ScAuAg [I4mm], +1% uniaxial strain along [110] | r²SCAN | mean transverse strain -0.195 %
gurimite (Ba$_{3}$V$_{2}$O$_{8}$), +0.75% uniaxial strain along [1-100] | r²SCAN | mean transverse strain -0.213 %
Cu2Sb-type MnAlGe, -2% uniaxial strain along [001] | r²SCAN | mean transverse strain 0.524 %
Cs$_{2}$AgCl$_{7}$ [I4/mmm], +1.6% uniaxial strain along [001] | r²SCAN | mean transverse strain -0.123 %
Au2BrI [P-421m], -1% uniaxial strain along [110] | r2SCAN+D3(BJ) | mean transverse strain 0.351 %
HfSiO4 [I41/amd], -2% uniaxial strain along [110] | r²SCAN | mean transverse strain 0.728 %
Zr$_{2}$As [I4/mmm], +1% uniaxial strain along [001] | r²SCAN | mean transverse strain -0.244 %
La$_{3}$LuO$_{6}$ [P3m1], +2.4% uniaxial strain along [0001] | r²SCAN | mean transverse strain -0.580 %
Ba$_{2}$ScO$_{3}$F [P4/nmm], -0.8% uniaxial strain along [001] | HSE06 | mean transverse strain 0.215 %
GeSi$_{7}$ [P$\bar{4}$m2], -4.5% uniaxial strain along [001] | r²SCAN | mean transverse strain 1.308 %
D019 Fe$_{3}$Ga [P6$_{3}$/mmc], +0.8% uniaxial strain along [0001] | PBEsol | mean transverse strain -0.153 %
LaScGa$_{2}$ [P4/mmm], -1% uniaxial strain along [001] | r²SCAN | mean transverse strain 0.327 %
Mg5SSeTe3 [R3m], uniaxial strain ∥ [0001]: +0.8% | r²SCAN | mean transverse strain -0.223 %
Mo$_{2}$Ru$_{4}$AgAl [R$\bar{3}$m], -3.6% uniaxial strain along [0001] | r²SCAN | mean transverse strain 1.111 %
SrAgSCl [P4/nmm], +1.2% uniaxial strain along [001] | r²SCAN | mean transverse strain -0.379 %
SrMg2N2 [P-3m1], -0.75% uniaxial strain along [1-100] | r²SCAN | mean transverse strain 0.162 %